tetragonal ordered Hg<sub>0.25</sub>Zn<sub>0.75</sub>Te (I-42m), temperature: 300, bands: hse06, carriers: electrons, doping: 19 by AMSET (r2SCAN's bands fitted to HSE06's, with spin-orbit coupling) → μ<sub>n</sub> at 300 K from AMSET 610 cm2/V·s, electron drift mobility along the second-best axis at T = 300 K from AMSET 617 cm2/V·s, fraction of electron scattering due to polar phonons in the pure crystal at 300 K 97 %, electron POP scattering rate at 300 K (undoped crystal) 26.5 per ps, electron mobility at n = 10¹⁹ cm⁻³ and 300 K (AMSET) 659 cm2/V·s, electrical conductivity σ calculated with AMSET for 10¹⁹ cm⁻³ electron doping at 300 K 1055 S/cm